Calculated properties

A surface Ru atom (bonded to 9 Ru, and to Co of the adsorbate; level with the adsorbate-free surface's top heavy atom) beside reacted CoCp(CO)2 (split into C6H5CoO (on Ru) and CO (on Ru)) on clean Ru(0001) (coverage 0.99 per nm²) was studied in PBEsol ΔSCF on r²SCAN+rVV10 geometries (remark: its lab check passed, but had no case like this; other products may be lower), where its Ru 3d5/2 core-level binding energy relative to EF (calibrated against one experimental peak) equals 279.78 eV and its Ru 3d5/2 core-level shift with respect to the substrate line equals -0.21 eV.
Within r²SCAN ΔSCF on r²SCAN+rVV10 geometries, a surface Ru atom (bonded to 6 Al and 4 Ru, and to I of the adsorbate; 0.1 Å above the adsorbate-free surface's top heavy atom; one of 6 alike) beside intact adsorbed HfI4 on bare (110) face of RuAl (coverage 1.00 per nm²) (remark: its lab check passed, but had no case like this; partly dissociated, with a bond stretched by over 18%; its calibration, in a metal, may not carry over) is found to have a Ru 3d5/2 core-level binding energy relative to EF (calibrated against one experimental peak) of 278.55 eV.